Calculated properties

## TaPt5 (C2/m), (100) surface, 12.6 Å film
hybrid DFT (HSE06) results
remark: doubtful: it includes the strain energy of another functional's geometry
γ_surf: 2.1 J/m^2

## Cu3Al4 (11-20) (R-3m), 5.6 Å film
DFT-PBEsol results
γ_surf: 1.3 J/m^2

## InGa2Sb3 (Cmc21), (110) surface, 8.6 Å film
r2SCAN+D4+SOC results
remark: doubtful: it includes the strain energy of another functional's geometry
γ_surf: 0.5 J/m^2

## Pt3Ag (R-3m), (11-20) surface, 4.1 Å film
EAM (force field) results
γ_surf: 2.2 J/m^2

## Ta8Cr (I4/mmm), (110) surface, 20.6 Å film
HISS results
remark: doubtful: it includes the strain energy of another functional's geometry
γ_surf: 2.7 J/m^2

## WFe5Al4 (101) (P4/mmm), 5.6 Å film
DFT-PBEsol results
γ_surf: 2.8 J/m^2

## Hf3Pt2NiAl3 (10-10) (P-62m), 6.1 Å film
hybrid DFT (HSE06) results
remark: doubtful: it includes the strain energy of another functional's geometry
γ_surf: 2.3 J/m^2

## Cs2SnCl2I2 (100) (I4/mmm), 8.3 Å film
hybrid DFT (HSE06) results
γ_surf: 0.1 J/m^2

## BaPdAlSi2 (100) (I-4m2), 6.4 Å film
hybrid DFT (HSE06) results
remark: doubtful: it includes the strain energy of another functional's geometry
γ_surf: 1.0 J/m^2

## Fe2Pt2PdNi (010) (Cm), 3.8 Å film
DFT (r2SCAN) results
γ_surf: 2.1 J/m^2

## Mg3S2Se (010) (Cc), 18.3 Å film
LAK results
remark: doubtful: it includes the strain energy of another functional's geometry
γ_surf: 0.6 J/m^2

## Ag2CuIn4 (110) (C2/m), 4.1 Å film
r2SCAN+SOC results
remark: doubtful: it includes the strain energy of another functional's geometry
γ_surf: 0.8 J/m^2